Computed values

tetragonal nickel monosilicide (NiSi) (space group No. 141)
functional: HISS
density of states within about 0.2 eV of the Fermi level: 0.290 states/eV per atom
mean Fermi velocity: 5.672 10⁵ m/s

tetragonal cobalt distannide (CoSn2) (space group No. 140), uniaxial strain ε = -1.5% along [110]
functional: r2SCAN
density of states within about 0.2 eV of the Fermi level: 0.455 states/eV per atom
energy relative to the unstrained cell: 2.525 meV/atom
uniaxial stress, positive in tension: -2.921 GPa

monoclinic AuPd4Sn (space group No. 12)
functional: r2SCAN
density of states within about 0.2 eV of the Fermi level: 0.378 states/eV per atom

orthorhombic sodium auride (NaAu) (space group No. 63)
functional: optB88-vdW
density of states within about 0.2 eV of the Fermi level: 0.252 states/eV per atom
mean Fermi velocity: 10.74 10⁵ m/s

LaLu2Zn (space group P4mm), on the lattice of LaSc2Zn
functional: r2SCAN
density of states within about 0.2 eV of the Fermi level: 0.965 states/eV per atom
mean Fermi velocity: 3.050 10⁵ m/s
Drude plasma energy (mean over directions): 3.412 eV
Drude plasma energy (in the basal plane): 3.781 eV
Drude plasma energy (along c): 2.518 eV
resistivity times mean free path, ρλ (mean over directions): 16.74 10⁻¹⁶ Ω m²

Cs2NaWF6 (space group Fm-3m)
functional: LDA
density of states within about 0.2 eV of the Fermi level: 1.610 states/eV per atom

orthorhombic Au8TaZr (space group No. 65)
functional: r2SCAN
density of states within about 0.2 eV of the Fermi level: 0.476 states/eV per atom

BaAg2P2 (space group I4/mmm), on the lattice of BaCu2P2
functional: HSE06
density of states within about 0.2 eV of the Fermi level: 0.357 states/eV per atom

In2SnSTe2 (space group P3m1), on the lattice of In2GeSTe2
functional: PBEsol
density of states within about 0.2 eV of the Fermi level: 0.503 states/eV per atom

gamma-TiAl (space group P4/mmm)
functional: PBEsol+SOC
density of states within about 0.2 eV of the Fermi level: 1.281 states/eV per atom

cubic tungsten(IV) oxide (WO2) (space group No. 225), under 5 GPa
functional: PBEsol
density of states within about 0.2 eV of the Fermi level: 1.382 states/eV per atom
mean Fermi velocity: 2.140 10⁵ m/s
shear modulus (Hill average): 39.40 GPa
Young's modulus (Hill average): 113.9 GPa
elastic constant C11: 365.2 GPa
elastic constant C12: 342.7 GPa

cubic Li7Zn (space group No. 225)
functional: MS2
density of states within about 0.2 eV of the Fermi level: 0.472 states/eV per atom

YZnGa (space group P63mc), at 12 GPa
functional: LDA (VWN)+SOC
density of states within about 0.2 eV of the Fermi level: 0.149 states/eV per atom

tetragonal CaIr2Ti2 (space group No. 139), under 2.5 GPa
functional: r2SCAN
density of states within about 0.2 eV of the Fermi level: 0.777 states/eV per atom

hexagonal Ga5IrZr3 (space group No. 189)
functional: MS-PBEl
density of states within about 0.2 eV of the Fermi level: 0.390 states/eV per atom

NbMo3 (space group Fm-3m)
functional: r2SCAN+SOC
density of states within about 0.2 eV of the Fermi level: 0.509 states/eV per atom
mean Fermi velocity: 7.031 10⁵ m/s

tetragonal GeNiPd (space group No. 129), +1% uniaxial deformation along [001], cell otherwise fixed
functional: LDA
density of states within about 0.2 eV of the Fermi level: 0.164 states/eV per atom
energy relative to the unstrained cell: 1.295 meV/atom
uniaxial stress, positive in tension: 3.260 GPa

trigonal HfPt2Se4Te2 (space group No. 164), constrained to the TiPt2Se4Te2 lattice
functional: LDA (VWN)
remark: doubtful
density of states within about 0.2 eV of the Fermi level: 0.294 states/eV per atom

IrCoGeSi (space group Pmn21), on the lattice of IrPdGeSi
functional: HISS+SOC
density of states within about 0.2 eV of the Fermi level: 0.393 states/eV per atom

LaY2Cu (space group P4mm)
functional: PBEsol
density of states within about 0.2 eV of the Fermi level: 1.468 states/eV per atom

monoclinic Hg4Se2SnTe3 (space group No. 8)
functional: r2SCAN
density of states within about 0.2 eV of the Fermi level: 0.190 states/eV per atom

rhombohedral AgCu5 (space group No. 155)
functional: r2SCAN+SOC
density of states within about 0.2 eV of the Fermi level: 0.315 states/eV per atom

La4Pd2Zn2BC (space group I4/mmm), +1.2% uniaxial strain along [100]
functional: rVV10
density of states within about 0.2 eV of the Fermi level: 0.669 states/eV per atom

tetragonal Co3RhZn4 (space group No. 123), constrained to the RhPt3Zn4 lattice
functional: LDA
density of states within about 0.2 eV of the Fermi level: 1.492 states/eV per atom
spin polarisation near the Fermi level: -81.40 %
largest spin moment on one atom: 1.062 μB